Calculated properties

Formula, Symmetry, Case, Method, Total spin population on the Hf atoms [electrons], Total spin population on the O atoms [electrons], Total spin population on the Si atoms [electrons], Total spin population on the Ti atoms [electrons]
monoclinic HfO2, P21/c, "Si on Hf's site next to Ti on Hf's site, charge -1, spin 1/2, about C1 symmetry", DD-PBE0 on HSE06 geometries, 0.02, 0.08, 0.00, 0.90